First-principles data

MnVSbO6 in No. 60, at 300 K | r2SCAN+U | cubic forces at classical thermal displacements percent of harmonic 14 | four phonon percent of heat carrying phonons scattering 3 | tunnelling percent of conductivity 7